VWMoPd in P4mm, no. 99 (43% unlike-species pairs, P4mm ordering) was studied in HSE06, where its calculated E_gap equals 0.00 eV. GaBN2 in P-6m2 was studied in QSGW, where its calculated E_gap equals 4.12 eV. CaNiN in P42/mmc was studied in PBEsol+DMFT, where its calculated E_gap equals 0.00 eV. titanium monosilicide in Cmmm, no. 65 was studied in GW (G₀W₀@PBEsol), where its calculated E_gap equals 0.00 eV. Experimentally, TiSi (Pnma) has a band gap of 0 eV (metallic, no gap).